* monoclinic hafnium oxide in P2_1/c, monoclinic, nearest-neighbor C_O–La_Hf pair, at the O site with 3 Hf neighbors (average distance 2.08 Å), spin moment 1 μB in the +2 charge state and 2 μB in the +1 charge state, with the +1 charge state in a metastable structure: r2SCAN (remark: it has rearranged away from the named sites; one charge is never the lowest (negative U); a lower electronic state was found; such energies were too low in their lab check) Eem^vert (e⁻ capture, initial q = +2) 0.41 eV, E_abs for electron photoemission to the conduction band from q = +1 (vertical) 2.39 eV
* bare (010) surface of NiSi (space group Pnma, b < a and b < c), surface Ni atom (bonded to H and 4 Si, and to B of the adsorbate; 0.2 Å above the adsorbate-free surface's top heavy atom) beside intact adsorbed BH3, at a coverage of 0.89/nm²: RPBE ΔSCF on r2SCAN+rVV10 geometries (remark: its lab check passed, but had no case like this; the thin slab distorts; the surface is metastable, as it has a lower form) Ni 2p3/2 CLS relative to the substrate component -0.62 eV
* wz-ZnO with Sc and compensating vacancies on 8.33% and 4.17% of the cation lattice sites, respectively, zero external stress, random alloy modelled by one Zn42Sc4O48 SQS, no domain walls: HSE06 (remark: the same calculation in r2SCAN+rVV10 missed its lab check; functionals disagree widely) piezo coefficient d33 44.0 pm/V, effective piezoelectric coefficient d33,f of a clamped film along c 22.29 pm/V
* amorphous In-Ga-Zn oxide (In:Ga:Zn = 3:1:1), Ga atom (bonded to 4 O; 3.91 Å from the defect) at an O vacancy holding two H (charge 0; as two H on metals; the missing O was bonded to 3 In and 1 Zn; nearest metals In at 2.1 Å, In at 2.1 Å, Zn at 2.3 Å, In at 2.5 Å and Zn at 2.9 Å): r2SCAN (remark: such values missed their lab check; a learned potential made the glass) ⁷¹Ga QCC (C_Q) -8.0 MHz, electric-field-gradient (EFG) asymmetry η 0.27
* As-doped ZnSe (F-43m, 6.25% of Se sites substituted, 1.4×10²¹ cm⁻³), periodic neutral impurities, r2SCAN lattice of the undoped host, spin-orbit coupling neglected: r2SCAN (remark: not checked against measurements) Fermi level depth below the valence band maximum (undoped host, rigid-band approximation, same hole concentration) 0.225 eV, Fermi-level DOS of the undoped crystal in the rigid-band approximation (RBA) at the same hole density p 9.5e+21 per eV per cm³
* cubic yttrium oxide, nearest-neighbor Ge_Y–O_i pair, charge 0, spin 1/2, on the Y site with 6 O at a mean 2.28 Å, about C1 symmetry, nucleus: O with 1 Ge at 1.81 Å and 3 Y at 2.33 to 2.44 Å, 4.92 Å from the atom with the most spin: PBEsol on HSE06 geometries (remark: this charge is never the stable one) a_iso(¹⁷O) -5.02 MHz, anisotropic ¹⁷O hyperfine coupling constant b (A∥ = a + 2b) -4.12 MHz, ¹⁷O nuclear quadrupole coupling e²Qq/h -4.63 MHz, N↑ − N↓ in the atom's Voronoi cell 0.024 electrons
* amorphous In-Zn-O with In:Zn = 5:1, In atom (bonded to 5 O; to 6 O without the defect; 2.21 Å from the defect) at an O vacancy (charge 0; the missing O was bonded to 2 In and 2 Zn; nearest metals In at 1.6 Å, Zn at 1.9 Å, In at 2.2 Å, Zn at 2.7 Å and In at 3.8 Å): r2SCAN (remark: such values missed their lab check, which had only other elements; a learned potential made the glass; it may ionize in a larger cell; the sign means little, as η is near 1) C_Q(¹¹⁵In) 222 MHz, electric-field-gradient (EFG) asymmetry η 0.97
* the reaction HI* + O* → OH* + I* on Al-terminated D023-ZrAl3(110): RPBE//rev-vdW-DF2 (remark: no saddle was found on the path) barrier along the proposed path, relative to the separately adsorbed reactants 0.02 eV
* zinc blende ZnSe, Nb_Zn center: r2SCAN with HSE06 band edges no-phonon line energy for electron trapping by the defect in charge state +2 1.94 eV, structural relaxation energy after a defect of charge +2 captures an electron 0.30 eV, avg. phonon energy (e⁻ capture at q = +2) 25 meV, lower limit on the Huang–Rhys factor for electron capture by a center of charge +2 12.4, classical energy barrier to non-radiative electron capture by the defect in charge state +2 2.18 eV, spectral width of the emission at T = 300 K (e⁻ capture, initial q = +2) 0.31 eV
* polar orthorhombic (Pca21) HfO2 with La on 3.12% of the cation sites and H on 1.56% of the anion sites, stress-free, one quasi-random Hf31LaO63H cell, lowest unconstrained path found for polarization reversal in 32 formula units: LDA (remark: not checked against measurements) energy barrier to polarisation reversal, ΔEb 59.0 meV per formula unit
* gaseous SeH(OSiMe3), name: hydrido(trimethylsiloxo)selenium: PBE0-D3(BJ)//ωB97X-D3(BJ) (remark: not checked against measurements) vertical IE 8.72 eV, first adiabatic ionization energy 8.11 eV, AEA 1.01 eV, anion vertical detachment energy 2.84 eV
* reaction Cu(P(CH3)3)(Cp)* → Cu(P(CH3)3)* + (Cp)* on Al-terminated θ-CuAl2(001) precovered with 16.4 H per nm², simulation cell of 1.83 nm² in the surface plane: optB88-vdW//rev-vdW-DF2 (remark: the same calculation in rev-vdW-DF2 missed its lab check on clean surfaces' barriers; the saddle has no imaginary mode on a rigid slab; the surface itself rearranges; may include a further rebuilding of the surface) transition-state destabilization relative to the clean surface, both energies referenced to the gas (positive = less stable) 1.13 eV
* polar orthorhombic (Pca21) ZrO2 with Si on 3.12% of the cation sites and Sn on 3.12% of the cation sites, stress-free, one quasi-random Zr30SiSnO64 cell, uniform polarization reversal with oxygen crossing the cation planes, through Pbcm: PBEsol (remark: not checked against measurements) energy barrier to polarisation reversal, ΔEb 149.5 meV per formula unit, ΔE between final and initial polarization states, E_final − E_initial, with dopants kept on their original sites 1.8 meV per formula unit, spontaneous polarization Ps (half the switched charge along c) 78.3 μC/cm²
* Si–Si bond cleavage in Si(SiH3)3-SiH3 (a cluster model of silicon) via acid hydrolysis with aqueous H3O⁺, dissociative route in 1 M etchant with 3 extra explicit solvent waters: r2SCAN-D4/SMD//B3LYP-D4 (remark: this method missed its lab check; probably too high, as the hydronium must stay beside the bond) free energy of activation ΔG_act (25 °C, max. rise from reactants or any prior minimum) 202.2 kJ/mol, log10 of the Eyring rate constant per bond (s⁻¹) at 25 °C and 1 M etchant -22.6
* (101) surface of α-cristobalite SiO2 with 4.9 Q³ silanols/nm², band of the Si-O stretch of OH bonded to Hf and Si (one mode per cell) at the reacting site before the step O-HfCl3* + O → O-HfOCl2* + Cl (earlier: HfCl4 binds at O-H and loses Cl as HCl), lateral cell size 1.6 nm²: rev-vdW-DF2 (remark: not checked against measurements; less sure, as it couples to atoms that were held) IR band intensity per simulation cell (electric field along the surface normal) 30 km/mol
* 4H-silicon carbide, nearest-neighbor B_Si–Be_Si pair, 4H polytype, charge 0, spin 1/2, on the hexagonal site of Si and the hexagonal site of Si, about C1 symmetry, nucleus: Be with 3 C at 1.77 to 1.82 Å, part of the defect, 1.82 Å from the atom with the most spin: r2SCAN on HSE06 geometries (remark: the cell is far too small for this state) isotropic part of the beryllium-9 hyperfine coupling tensor 1.36 MHz, axial hyperfine constant (A∥ − a_iso)/2 of the ⁹Be nucleus -0.51 MHz, ⁹Be nuclear quadrupolar coupling constant CQ 2.04 MHz, N↑ − N↓ in the atom's Voronoi cell 0.014 electrons